crystal; symmetry; method; result
monoclinic NaBa₂AcTe₄; P2/m, no. 10; r2SCAN+rVV10; electron effective mass 0.42 electron masses
rhombohedral V₂MoCr; R3̄m, no. 166; DFT-r2SCAN; bulk modulus 148 GPa
triclinic In₂CrF₅; P1̄, no. 2; r2SCAN+U shifted to the HSE06 gap; "refractive index at long wavelengths 2.07; electronic permittivity 4.29; refractive index at 589 nm 2.24; birefringence at long wavelengths 0.244; birefringence at 589 nm 0.356; onset of direct absorption at 1 per μm 1.80 eV"
Sc4AsP2S; P2/m; DFT-r2SCAN; "states at the Fermi level per eV per atom of its element (Sc 3d) 0.37; states at the Fermi level per eV per atom of its element (As 4s) 0.001; states at the Fermi level per eV per atom of its element (As 4p) 0.069; states at the Fermi level per eV per atom of its element (P 3p) 0.055; states at the Fermi level per eV per atom of its element (S 3p) 0.045"
cubic LaIrSi; P2₁3, no. 198; DFT-r2SCAN; bulk modulus 118 GPa
orthorhombic Sr₃MgGa; Cmcm, no. 63; DFT-r2SCAN; volume 37 Å³ per atom
tetragonal YPd₂Ga₂; I4/mmm, no. 139; DFT-r2SCAN; "nearest neighbours (Pd–Ga) 2.50 Å; nearest neighbours (Y–Pd) 3.20 Å"
orthorhombic LaPtSn₃; Cmmm, no. 65; DFT-r2SCAN; "electrons per atom (filled shells, Sn 5s) 1.4; band centre from the Fermi level (filled shells, Sn 5s) -7.87 eV; electrons per atom (filled shells, Sn 5p) 2.6; band centre from the Fermi level (filled shells, Sn 5p) -3.25 eV"
tetragonal La₂SnO; P4/nmm, no. 129; r2SCAN+rVV10; calculated band gap with spin-orbit coupling 0.00 eV
Ca4In3; R-3; DFT-r2SCAN; formation energy -0.5 eV per atom
trigonal K₂AgRhCl₆; P3̄m1, no. 164; r2SCAN + spin-orbit coupling; r2SCAN gap with the coupling 1.59 eV
Sc11Rh4Ga9; Cmmm; DFT-r2SCAN; "nearest neighbours (Sc–Rh) 2.57 Å; nearest neighbours (Rh–Ga) 2.72 Å; nearest neighbours (Sc–Ga) 2.89 Å"
rhombohedral La₂Rh₃Au; R3̄m, no. 166; DFT-r2SCAN; "permittivity at 633 nm (ε1) -4.8; permittivity at 633 nm (ε2) 22"
monoclinic CeYO₂Se; Cm, no. 8; DFT-r2SCAN; "electron density of states mass 1.6 m_e; effective density of conduction states at 300 K 5.1e+19 per cm³; distance to the next conduction band of its spin 0.35 eV; distance to the conduction bottom of the other spin 0.43 eV; hole density of states mass 24 m_e; effective density of valence states at 300 K 2.9e+21 per cm³"
monoclinic AgSb₂O₆; C2/m, no. 12; DFT-r2SCAN; formation energy -1.2 eV per atom
monoclinic YRh₃P₂; C2/m, no. 12; DFT-r2SCAN; "plasma frequency 2.24 eV; rms Fermi velocity 3.36 ×10⁵ m/s; resistivity times mean free path 35.6 ×10⁻¹⁶ Ω m²; lowest plasma frequency 1.20 eV; highest plasma frequency 2.66 eV; resistivity times mean free path along best axis 25.9 ×10⁻¹⁶ Ω m²"
orthorhombic Sr₃AlSb₃; Cmce, no. 64; r2SCAN+rVV10; "nearest neighbours (Al–Sb) 2.68 Å; nearest neighbours (Sr–Al) 3.29 Å; nearest neighbours (Sr–Sb) 3.33 Å"
orthorhombic Mn₃NiRh₄; Pmmm, no. 47; DFT-r2SCAN; formation energy -0.3 eV per atom
tetragonal Zr₅Rh; P4/mmm, no. 123; DFT-r2SCAN; "shear modulus 43.3 GPa; Young's modulus 115 GPa; Poisson ratio 0.32; density 7.26 g/cm³; hydrostatic bulk modulus 107 GPa; universal anisotropy index 0.62"
orthorhombic Ca₃Au₂Ge; Cmmm, no. 65; DFT-r2SCAN; resistivity times mean free path along worst axis 26.9 ×10⁻¹⁶ Ω m²
trigonal CaAlGe₂; P3̄m1, no. 164; DFT-r2SCAN; "absorption of a small sphere in water (400 to 700 nm) 6.0 μm²/μm³; absorption of a small sphere in water (700 to 1350 nm) 1.5 μm²/μm³"
K2Ta4O11; R-3c; DFT-r2SCAN; "mean Bader basin volume (K) 17.1 Å³; mean Bader basin volume (Ta) 8.9 Å³; mean Bader basin volume (O) 12.8 Å³"
hexagonal NbWIr₆; P6̄m2, no. 187; DFT-r2SCAN; bulk modulus 360 GPa
monoclinic Na₃CuF₇; Cm, no. 8; DFT-r2SCAN; "mean Bader basin volume (Na) 8.5 Å³; mean Bader basin volume (Cu) 6.9 Å³; mean Bader basin volume (F) 15.2 Å³"
triclinic FeIn₂TeSe₃; P1, no. 1; r2SCAN+rVV10; "gap slope with pressure -11.8 meV/GPa; calculated gap slope with log volume 0.39 eV; calculated least direct gap slope with log volume 0.04 eV; log moment slope with log volume 0.10; hydrostatic bulk modulus 32.9 GPa"
RbVOBr4; C2; r2SCAN+rVV10 shifted to the HSE06 gap; "refractive index at 589 nm (along b) 2.07; refractive index at 589 nm (nearly perpendicular to the ab plane) 2.61; refractive index at 589 nm (at 8° from a) 3.48"
Sr3ZnAs3; Cmce; r2SCAN+rVV10; volume 28 Å³ per atom
orthorhombic Cs₂PbF₅; Immm, no. 71; DFT-r2SCAN; "reflectance (450 nm) 5 %; reflectance (550 nm) 4 %; reflectance (633 nm) 5 %; reflectance (650 nm) 5 %"
orthorhombic Ca₄PtGe₃; Pmm2, no. 25; DFT-r2SCAN; "interband ε2 (0.5 eV) 16; interband ε2 (0.75 eV) 18; interband ε2 (1 eV) 16; interband ε2 (1.25 eV) 14; interband ε2 (1.5 eV) 11; interband ε2 (2 eV) 11"
triclinic C₁₂H₁₆Cl₂N₄O₅; P1̄, no. 2; r2SCAN+rVV10; "energy above hull 156 meV/atom; cohesive energy 4.72 eV/atom; density 1.64 g/cm³"
tetragonal LaPdSiN; P4/nmm, no. 129; DFT-r2SCAN; states at the Fermi level 0.41 per eV per atom
tetragonal Ca₂BeN₂; I4/mmm, no. 139; DFT-r2SCAN; formation energy -1.1 eV per atom